DFT results

With r2SCAN with HSE06 band edges, we obtain for the O self-interstitial in γ-tricalcium phosphate (defect formation energy minimized over growth conditions) (remark: further charges may be stable) a formation energy with Fermi level in mid gap of 2.14 eV.
Calculations on a Sc-site vacancy in rhombohedral Ba₃Sc₄O₉ [R3̄m, #166] (6c position, (x, y, z) = (0, 0, 0.28), growth chemical potentials minimizing the defect's E_form) with r2SCAN with HSE06 band edges (remark: further charges may be stable) yield a formation energy with Fermi level in mid gap of 1.14 eV.
With r2SCAN with HSE06 band edges, we obtain for a Li-site vacancy in rhombohedral Li₂ScIO₆ [R3, #146] (3a site (0, 0, 0.49), in equilibrium with the host's decomposition products) (remark: further charges may be stable) a formation energy with Fermi level in mid gap of 0.68 eV.
Calculations on antisite As on the P sublattice in CuPt-ordered InAs₀.₅P₀.₅ (defect formation energy minimized over growth conditions) with r2SCAN+rVV10 with HSE06 band edges (remark: Its formation energy is below zero at every Fermi level, so either the crystal takes up this defect in bulk, or a competing phase that would limit it isn't listed) yield a formation energy with Fermi level in mid gap of -0.18 eV.
With r2SCAN with HSE06 band edges, we obtain for Y on Ca's site in KCaF3 [Pnma] (in the growth that favours it most) (remark: further charges may be stable) a formation energy with Fermi level in mid gap of -2.43 eV.
Calculations on Ni incorporated on the Cd sublattice in tetragonal Cd₃BeS₄ [I4̄2m, #121] (2a (0, 0, 0), allowed μi giving the lowest defect ΔHf) with r2SCAN with HSE06 band edges yield a formation energy with Fermi level in mid gap of 0.61 eV.
With r2SCAN with HSE06 band edges, we obtain for Sr incorporated on the Ti sublattice in anatase titanium dioxide [I4₁/amd, #141] (defect formation energy minimized over growth conditions) (remark: further charges may be stable) a formation energy with Fermi level in mid gap of 4.94 eV.
With r2SCAN with HSE06 band edges, we obtain for Zr incorporated on the Lu sublattice in monoclinic LuBiO₃ [C2/c, #15] (4c position, (x, y, z) = (0.25, 0.25, 0), growth chemical potentials minimizing the defect's E_form) a formation energy with Fermi level in mid gap of -0.19 eV.
With r2SCAN with HSE06 band edges, we obtain for O incorporated on the Se sublattice in ZnSe (zinc selenide) (defect formation energy minimized over growth conditions) a formation energy with Fermi level in mid gap of 1.03 eV.
With r2SCAN+rVV10 with HSE06 band edges, we obtain for the S self-interstitial in tetradymite (Bi₂Te₂S) [R3̄m, #166] (defect formation energy minimized over growth conditions) (remark: further charges may be stable) a formation energy with Fermi level in mid gap of 1.56 eV.
Calculations on Ge on As's site in RhSbAs [P21/c] (in the growth that favours it most) with r2SCAN with HSE06 band edges yield a formation energy with Fermi level in mid gap of 0.25 eV.
Calculations on Fe on W's site in 2H-WS2 [P63/mmc] (in the growth that favours it most) with r2SCAN+rVV10 with HSE06 band edges yield a formation energy with Fermi level in mid gap of 2.22 eV.
Calculations on an O-site vacancy in orthorhombic Ba₄AgAuO₆ [Cmcm, #63] (8f (0, 0.27, 0.61), growth conditions giving the lowest defect formation energy) with r2SCAN with HSE06 band edges (remark: further charges may be stable) yield a formation energy with Fermi level in mid gap of 1.11 eV.
Calculations on Se incorporated on the Te sublattice in cubic IrSbTe [P2₁3, #198] (defect formation energy minimized over growth conditions) with r2SCAN with HSE06 band edges yield a formation energy with Fermi level in mid gap of 0.17 eV.
With r2SCAN with HSE06 band edges, we obtain for Al incorporated on the Mg sublattice in monoclinic BaSrMgSi₂O₇ [P2₁, #4] (defect formation energy minimized over growth conditions) a formation energy with Fermi level in mid gap of -1.07 eV.
Calculations on Br incorporated on the Se sublattice in 3R-tungsten diselenide (3a (0, 0, 0.42), allowed μi giving the lowest defect ΔHf) with r2SCAN+rVV10 with HSE06 band edges yield a formation energy with Fermi level in mid gap of 1.55 eV.
With r2SCAN+rVV10 with HSE06 band edges, we obtain for the S self-interstitial in orthorhombic BaPdS₂ [Cmcm, #63] (defect formation energy minimized over growth conditions) a formation energy with Fermi level in mid gap of 0.84 eV.
With r2SCAN with HSE06 band edges, we obtain for Si incorporated on the Ga sublattice in stannite CuZn₂GaS₄ (defect formation energy minimized over growth conditions) a formation energy with Fermi level in mid gap of 0.55 eV.
Calculations on Nb incorporated on the W sublattice in orthorhombic ordered W₀.₅Mo₀.₅Se₂ [Cmm2, #35] (defect formation energy minimized over growth conditions) with r2SCAN+rVV10 with HSE06 band edges yield a formation energy with Fermi level in mid gap of -0.41 eV.
With r2SCAN+rVV10 with HSE06 band edges, we obtain for Al incorporated on the Zn sublattice in tetragonal ordered Mg₀.₂₅Cd₀.₅Zn₀.₂₅Se [I4̄, #82] (defect formation energy minimized over growth conditions) a formation energy with Fermi level in mid gap of -0.56 eV.
With r2SCAN with HSE06 band edges, we obtain for F on O's site in cubic antiperovskite Ca3GeO [Pm-3m] (in the growth that favours it most) a formation energy with Fermi level in mid gap of 0.78 eV.
With r2SCAN with HSE06 band edges, we obtain for Cl incorporated on the S sublattice in orthorhombic CuNbS₃ [Pnma, #62] (4c position, (x, y, z) = (0.42, 0.25, 0.1), growth chemical potentials minimizing the defect's E_form) (remark: further charges may be stable) a formation energy with Fermi level in mid gap of 0.26 eV.
With r2SCAN with HSE06 band edges, we obtain for La incorporated on the Sr sublattice in orthorhombic Sr₂Bi₂O₇ [Imma, #74] (4a site (0, 0, 0), in equilibrium with the host's decomposition products) (remark: further charges may be stable; Its formation energy is below zero at every Fermi level, so either the crystal takes up this defect in bulk, or a competing phase that would limit it isn't listed) a formation energy with Fermi level in mid gap of -1.17 eV.
Calculations on antisite Sr on the Ag sublattice in monoclinic Sr₂YAg₅S₆ [C2/m, #12] (2a (0, 0, 0), allowed μi giving the lowest defect ΔHf) with r2SCAN with HSE06 band edges (remark: further charges may be stable) yield a formation energy with Fermi level in mid gap of 1.29 eV.